DFT results

TeSe2 (C2) by r2SCAN+rVV10 => electron mass 29° off the ab-plane normal 0.10 mₑ, electron mass 29° off the a-axis 0.21 mₑ, conduction-band effective mass along b 0.25 mₑ